Computed values

formula; symmetry; system; theory; remark; result
InGa5N5As; Cm; neutral Cu interstitial, 36-atom cell, from the pure elements; PET-OMat-S (machine-learned potential); -; formation energy 2.12 eV
TiVN; P3m1; neutral N vacancy, 27-atom cell; r²SCAN+rVV10; -; density of states within about 0.4 eV of the Fermi level 0.557 states/eV per atom
In3GaP3Sb; Amm2; (010) surface, 20.9 Å film; DFT-r2SCAN; -; ionization potential 4.70 eV
Ga2InP3(100) surface; C2; 17.7-Å-thick slab; HISS+SOC; -; computed band gap 2.10 eV
CuNi2Ge4; R-3m; -; SevenNet-0 (machine-learned potential); without LO-TO splitting; highest zone-center phonon 246 cm-1
Cs2Cd2SPo2; C2/m; (010) surface, 9.4 Å film; HISS; -; ionization potential 5.24 eV
La2IrRhAu; Pm; -; MACE-MPA-0 (machine-learned potential); -; elastic Debye temperature 176.3 K
HgZrS2; R-3m; -; GW (G₀W₀@r²SCAN); -; computed smallest direct gap 1.548 eV
GaZn2NiIr2Zr3; Cm; point defect Hf(Zr) (site 1 of 2), site fraction 1/9; vdW-DF3-opt1; doubtful: it includes the strain energy of another functional's geometry; substitution energy 0.00 eV
NaAgV2O4F4; P2/c; -; DFT-r2SCAN; -; "lattice constant a 10.23 Å; lattice constant b 5.847 Å; lattice constant c 4.945 Å"
RhMn4Ta; F-43m; point defect Ti(Mn), site fraction 1/16; MS2; doubtful: it includes the strain energy of another functional's geometry; substitution energy -0.16 eV
Ga2Mg5Ca; C2/m; -; DFT-PBEsol; -; volume 22.6 Å³/atom